Simulation summary

1. HfV₆Mn₂ (space group C2/m, No. 12): DFT-PBEsol calculated band gap 0.00 eV
2. Ba₄Zr₃O₁₀ (space group I4/mmm, No. 139): r2SCANh calculated band gap 4.54 eV
3. Bi₂O₂Se (space group I4/mmm, No. 139), [100] axis strained uniaxially by -1.5%: hybrid DFT (HSE06) calculated band gap 1.10 eV
4. Y₃TaO₇ (space group Cmcm, No. 63): evGW0@r2SCAN calculated band gap 5.87 eV